DFT results

O vacancy with 2 H added, near the interface between amorphous SiO₂ and the amorphous InGaZnO₄ beneath it (model 2), 1.7 Å into the a-SiO₂ from interface 1 by HISS (remark: one site in one model; not checked against measurements) → total energy gain from adding 2 free H atoms, charge state 0 throughout 6.58 eV, passivation energy gain relative to 2 free H atoms (positive = bound), for the Fermi level at E_C in a-InGaZnO₄ 6.58 eV
O vacancy with 2 added H atoms near the amorphous Al₂O₃/amorphous InGaZnO₄ interface, 0.2 Å into the a-InGaZnO₄ from interface 1 by hybrid DFT (HSE06) (remark: one site in one model; a lower structure may be missing; not checked against measurements) → total energy gain from adding 2 free H atoms, charge state +2 throughout 5.32 eV, passivation energy gain relative to 2 free H atoms (positive = bound), for the Fermi level at E_C in a-InGaZnO₄ 5.32 eV
an O vacancy with added 2 H near the interface of monoclinic HfO2(001) on amorphous SiO2, 1.5 Å into the monoclinic HfO2 from interface 1 by hybrid DFT (HSE06) (remark: one site in one model; the passivant doesn't stay bonded at the defect; includes a wider rearrangement of the stack; its depth differs with its charge; not checked against measurements) → binding energy (positive if bound) relative to 2 free H atoms (Fermi level at the VBM of monoclinic HfO2) 10.63 eV
an O vacancy with added 2 H near the interface of amorphous HfO2 on amorphous InGaZn4O7, 0.6 Å into the amorphous InGaZn4O7 from interface 1 by hybrid DFT (HSE06) (remark: one site in one model; not checked against measurements) → total energy gain from adding 2 free H atoms, charge state +1 throughout 3.84 eV, total energy gain from adding 2 free H atoms, charge state 0 throughout 4.56 eV
an O vacancy with added 2 H near the interface of amorphous Al2O3 on amorphous InGaZn4O7, 1.0 Å into the amorphous InGaZn4O7 from interface 1 by DFT (r2SCAN) (remark: one site in one model; a lower structure may be missing; the passivant doesn't stay bonded at the defect; not checked against measurements) → binding energy of 2 H relative to free atoms (positive = bound), with the Fermi level at the valence band maximum of amorphous InGaZn₄O₇ 8.03 eV, E_b relative to 2 free H atoms (positive if bound), E_F at midgap of a-InGaZn₄O₇ 6.71 eV, passivation energy gain relative to 2 free H atoms (positive = bound), for the Fermi level at E_C in a-InGaZn₄O₇ 5.39 eV
O vacancy with 2 added H atoms near the amorphous Al₂O₃/amorphous InGa₃Zn₂O₈ interface, 2.6 Å into the a-InGa₃Zn₂O₈ from interface 1 by hybrid DFT (HSE06) (remark: one site in one model; includes a wider rearrangement of the stack; not checked against measurements) → passivation energy gain relative to 2 free H atoms (positive = bound), for the Fermi level at E_C in a-InGa₃Zn₂O₈ 5.52 eV
O vacancy with 2 added H atoms near the amorphous HfO₂/amorphous In₂O₃ interface, 2.0 Å into the a-HfO₂ from interface 1 by hybrid DFT (HSE06) (remark: one site in one model; a lower structure may be missing; not checked against measurements) → total energy gain from adding 2 free H atoms, charge state +2 throughout 5.20 eV
an O vacancy with added 2 H near the interface of amorphous HfO2 on amorphous In3GaZn2O8, 6.4 Å into the amorphous In3GaZn2O8 from interface 1 by DFT (r2SCAN) (remark: one site in one model; a lower structure may be missing; the passivant doesn't stay bonded at the defect; not checked against measurements) → binding energy of 2 H relative to free atoms (positive = bound), with the Fermi level at the valence band maximum of amorphous In₃GaZn₂O₈ 7.91 eV, E_b relative to 2 free H atoms (positive if bound), E_F at midgap of a-In₃GaZn₂O₈ 6.73 eV, passivation energy gain relative to 2 free H atoms (positive = bound), for the Fermi level at E_C in a-In₃GaZn₂O₈ 5.55 eV
an O vacancy with added 2 H near the interface of amorphous Al2O3 on bixbyite In2O3(001), 0.1 Å into the amorphous Al2O3 from interface 1 by HISS (remark: one site in one model; includes a wider rearrangement of the stack; the passivant doesn't stay bonded at the defect; the defect moves or rebonds away from this site; an unsure charge correction; not checked against measurements) → binding energy (positive if bound) relative to 2 free H atoms (Fermi level at the CBM of bixbyite In2O3) 4.79 eV
O vacancy with 2 added H atoms near the amorphous HfO₂/amorphous InGa₃Zn₂O₈ interface, 2.0 Å into the a-HfO₂ from interface 1 by hybrid DFT (HSE06) (remark: one site in one model; includes a wider rearrangement of the stack; a lower structure may be missing; not checked against measurements) → total energy gain from adding 2 free H atoms, charge state +2 throughout 3.92 eV